Simulation summary

Compound; Symmetry; Case; Functional; Remark; Result
a-In-Ga-O (cation ratio In:Ga = 2:1); -; "O atom (bonded to 1 In and 2 Ga; 2.73 Å from the defect) at an O vacancy holding one H (charge +1; as H on metal; the missing O was bonded to 1 In and 2 Ga; nearest metals Ga at 1.9 Å, Ga at 2.5 Å, In at 2.6 Å, In at 2.9 Å and Ga at 3.6 Å)"; HSE06 on r²SCAN geometries; "such values missed their lab check; a learned potential made the glass"; ¹⁷O NMR quadrupolar coupling parameter C_Q 5.70 MHz
transition state of the gas-phase abstraction Mo((CH3)3CN)2(N(CH3)2)2 + CH3 → Mo((CH3)3CN)2(CH3NCH2)(N(CH3)2) + CH4; -; reaction path with spin multiplicity 2; ωB97X-D3(BJ); -; "absolute frequency of the imaginary mode 1445 cm⁻¹; net charge of the first reactant fragment from Hirshfeld population analysis 0.05 e; summed atomic spin populations Σρ_spin of the reactant 1 fragment 0.44"
a-Ga-Zn-O (cation ratio Ga:Zn = 5:1); -; "Ga atom (neighbours O at 1.84, 1.86, 1.87 and 1.94 Å; nearest metal Ga at 2.97 Å; 2.35 Å from the defect) at interstitial H (charge +1; as a hydroxyl; nearest metals Ga at 2.3 Å, Ga at 2.8 Å, Ga at 2.9 Å, Zn at 2.9 Å and Ga at 3.1 Å)"; LAK on r²SCAN geometries; "such values missed their lab check; a learned potential made the glass"; "⁷¹Ga QCC (C_Q) -14.1 MHz; asymmetry ηQ of the quadrupole coupling tensor 0.83"
3C-SiC (space group F-43m) doped with 1.5×10²¹ cm⁻³ Se occupying 3.12% of the Si sites; -; regular array of uncharged dopant atoms, r2SCAN-optimized cell of the undoped host, site point group -43m, spin-orbit effects omitted; HSE06 on r²SCAN geometries; "not checked against measurements; another form is close in energy, and other methods may prefer it; the Fermi level is uncertain"; EF − E_CBM 0.898 eV
sapphire (aluminium oxide); -; C(Al) defect; r²SCAN; this charge state isn't settled; "dNN(C–O) at q = -1 1.50 Å; distance of the C atom from the lattice site, charge -1 1.43 Å"
As segregated to the coincidence interface between Cu(111) and Ru(0001); -; solute coverage 1 atom per 0.72 nm², 13:12 coincidence cell, 16.1° rotation, Ru strained -2.7% and -2.7%; r²SCAN; "not checked against measurements; an idealized interface, with no sites tried inside the Ru"; E_seg at the most favorable segregation site, relative to a substitutional site in bulk Cu (negative if bound) -0.42 eV
GaN; P63mc; cleavage through a sheet of P on N sites in the (10-10) plane, wurtzite structure, 1.51 P per nm² or 1 per 4 primitive cells of the plane, neutral cell, cut between atomic planes 1.84 Å apart, with Ga and N outermost on both sides; r²SCAN+rVV10 on r²SCAN geometries; not checked against measurements; "change in the work of rigid separation from the pure host value, per phosphorus atom -1.22 eV; rigid-block cohesive strength estimated at the separation of maximum traction in r2SCAN 36.5 GPa; relative change in cohesive strength vs. the pure crystal (estimated at the r2SCAN peak-stress separation) -5.4 %"
boron nitride (BN); P6_3mc; brittle cleavage parallel to the (10-10) crystallographic plane, wurtzite phase, interplanar distance 1.47 Å at the cut, each surface terminated by B and N; r²SCAN+rVV10 on r²SCAN geometries; not checked against measurements; "ideal work of separation to form two surfaces relaxed with (1×1) periodicity 4.87 J m⁻²; rigid W_sep (both faces together, unrelaxed) 9.01 J m⁻²; rigid-block cohesive strength estimated at the separation of maximum traction in r2SCAN 83.8 GPa"